Simulation summary

- Fe2NiRu5 (I4/mmm): PET-OMat-S (machine-learned potential) (remark: without LO-TO splitting) highest zone-center phonon 240 cm-1
- WNb2C3 (Cm): r²SCAN resistivity at 300 K 57.5 μΩ cm
- Ag5Cu3 (P4/mmm): r²SCAN lattice constant a 2.871 Å, lattice constant c 14.66 Å, density 10.03 g/cm³, mean distance to the nearest neighbour 2.671 Å, shortest distance from Ag to its first shell of neighbours 2.691 Å, longest distance from Ag to its first shell of neighbours 3.153 Å
- PtPd2Mg (P4/mmm): GGA-PBEsol theoretical band gap 0.00 eV